Formula	System	Theory	Remark	Impurity segregation energy at the most favourable site with respect to a substitutional lattice site in bulk RhAl (negative = exothermic) [eV]
Ru substituting for Al at the Σ5 (310)[001] symmetric tilt grain boundary in CsCl-type RhAl	one solute atom per 0.84 nm²	RPBE	not checked against measurements; a lower, rearranged form isn't counted	-1.10